compound; space group; case; measured; theory; remark; result
GaAlS3(100) slab; C2/m; 15.1 Å thin film; -; PBEsol+D3; -; electron affinity 5.39 eV
Ga5PAs4; R3m; -; -; PET-OMAD-S+D3(BJ) (machine-learned potential); -; volume 21.5 Å³/atom
BiSb3(11-20) slab; R3m; 8.8 Å thin film; -; PBE+D3; -; electron affinity 3.96 eV
LaNiBP; P4/nmm; (100) surface, 6.0 Å film; -; DFT (PBEsol); -; density of states within about 0.2 eV of the Fermi level 0.577 states/eV per atom
Ga2SeS; P-6m2; Bi_S center, substituted fraction x = 1/8; -; vdW-DF-cx; -; "theoretical widest gap near the Fermi level 1.101 eV; theoretical gap between filled and empty levels 0.000 eV"
Si5C4Ge; Imm2; -; -; DFT (PBEsol); -; density of states within about 0.4 eV of the Fermi level 0.095 states/eV per atom
ZnGePAs; R3m; -; -; revPBE; -; density of states within about 0.4 eV of the Fermi level 0.235 states/eV per atom
Li2TaNbO6(010) slab; Amm2; 9.8 Å thin film; -; HSE06@PBE; -; theoretical smallest direct gap 5.103 eV
Ti2Pt2AlP; R3m; Co_Pt center (next to 1 Al, 3 P and 4 Ti), substituted fraction x = 1/8; -; DFT (PBEsol); doubtful: the moment doesn't fit the electron count, so bands are partly filled on this k-mesh; "net spin moment of the cell 0.778 μB; largest spin moment on one atom 0.097 μB"
HfTiO4; P2/c; -; -; DFT (PBE); -; mean distance from Ti to its 6 nearest neighbours 1.986 Å
Ti2AgAl5; P2; -; -; DFT (PBEsol); -; density of states within about 0.4 eV of the Fermi level 0.674 states/eV per atom
CdZnGeS4; Imma; -; -; RPBE+D3; -; formation energy -0.45 eV/atom
orthorhombic perovskite CsPbBr3(010) slab; -; 4.7 Å thin film; -; HSE06@PBE; -; electron affinity 2.35 eV
MgZnGe2O6; R3; -; -; DFT (PBE); -; "mean electronic relative permittivity 4.047; long-wavelength refractive index (mean over directions) 2.012; birefringence (extraordinary less ordinary index) -0.070"
SnSTe; F-43m; -; -; DFT (PBE); -; density of states within about 0.4 eV of the Fermi level 0.336 states/eV per atom
zinc-blende AlAs; F-43m; -; band gap = 2.15 eV (zinc blende, 300 K, indirect); DFT (PBE); -; theoretical band gap 1.50 eV